When ThIr2Zn2 in P4/mmm is calculated with r²SCAN, the E_form is -0.6 eV/atom.